Calculations on Ca2 In8 Ni1 (P4/mmm, no. 123) with DFT-r2SCAN yield a width of the hyperbolic frequency range of 0.00 eV and an average imaginary part of the interband relative permittivity (800–2500 nm) of 64.
Calculations on Au3 Cs4 Tl1 (Pmm2, no. 25) with DFT-r2SCAN yield a width of the hyperbolic frequency range of 0.42 eV and an average imaginary part of the interband relative permittivity (800–2500 nm) of 6.3.
With DFT-r2SCAN, we obtain for Ag3 Ga2 Zn3 (C2/m, no. 12) a width of the hyperbolic frequency range of 0.00 eV and an average imaginary part of the interband relative permittivity (800–2500 nm) of 73.
Calculations on Ag1 Al2 La2 (C2/m, no. 12) with DFT-r2SCAN yield a width of the hyperbolic frequency range of 0.00 eV and an average imaginary part of the interband relative permittivity (800–2500 nm) of 38.
Calculations on CaMg6Ag6 (Immm) with DFT-r2SCAN yield a width of the hyperbolic frequency range of 0.00 eV and an average imaginary part of the interband relative permittivity (800–2500 nm) of 39.
With DFT-r2SCAN, we obtain for Hf1 Mg2 Ti1 (R3m, no. 160) a width of the hyperbolic frequency range of 0.00 eV and an average imaginary part of the interband relative permittivity (800–2500 nm) of 56.
With r2SCAN+rVV10, we obtain for La6As3P2Te (C2/m) a width of the hyperbolic frequency range of 0.00 eV and an average imaginary part of the interband relative permittivity (800–2500 nm) of 1.0.
With DFT-r2SCAN, we obtain for La1 O1 P1 Pt1 (P4/nmm, no. 129) a width of the hyperbolic frequency range of 1.46 eV and an average imaginary part of the interband relative permittivity (800–2500 nm) of 4.5.
Calculations on P3 Sc4 Te1 (P6_3/mmc, no. 194) with DFT-r2SCAN yield a width of the hyperbolic frequency range of 0.24 eV and an average imaginary part of the interband relative permittivity (800–2500 nm) of 16.
Calculations on LaCuAu4Ga2 (R-3m) with DFT-r2SCAN yield a width of the hyperbolic frequency range of 0.00 eV and an average imaginary part of the interband relative permittivity (800–2500 nm) of 41.
Calculations on Ge2 Ni4 Sc1 (P4_2/mnm, no. 136) with DFT-r2SCAN yield a width of the hyperbolic frequency range of 0.00 eV and an average imaginary part of the interband relative permittivity (800–2500 nm) of 46.
With DFT-r2SCAN, we obtain for Mg4 Pt1 (Pbam, no. 55) a width of the hyperbolic frequency range of 0.00 eV and an average imaginary part of the interband relative permittivity (800–2500 nm) of 31.